Calculated properties

At the MACE-MPA-0 (machine-learned potential) level, Hg1 Se2 Zn1 (P3m1) shows an atomic volume of 27.2 Å³ per atom. According to GGA-PBEsol, Mo1 Nb1 Si6 Ta1 (P2) (-1% axial strain in the [001] direction) has a longest Si–neighbour distance in the first coordination sphere of 3.283 Å and an avg. transverse strain εT of 0.178 %. According to r2SCAN+D3(BJ), In2 N5 Sc3 (I4/mmm) has an atomic volume of 11.8 Å³ per atom. At the GGA-PBEsol level, Mg5 O7 Zn2 (R3̄m) (+4.5% axial strain in the [112̄0] direction) shows a lattice parameter c of 50.80 Å, a crystal density of 4.457 g cm⁻³, an average nearest-neighbor distance ⟨dNN⟩ of 2.076 Å, a shortest bond length from Mg to its first coordination sphere of 2.073 Å, a longest Mg–neighbour distance in the first coordination sphere of 2.161 Å and an avg. transverse strain εT of -0.926 %. According to GGA-PBEsol, Ba2PCl (R-3m) (+1.5% biaxial strain in the (10-10) plane) (remark: doubtful) has an ε∞ (isotropic average) of 5.769 and a zero-frequency electronic refractive index (directional average) of 2.402. At the AM05 level, Al3 As1 Sb2 (P4̄m2) shows a me* of 0.12 m_e. At the HSE06@PBE level, a 2D sheet of Mo1 Te6 W2 shows an electron affinity (EA) of 3.19 eV. At the GGA-PBEsol level, hcp Pt shows a frequency of the lowest Γ-point optical mode (negative values denote imaginary frequencies) of 22.23 cm-1.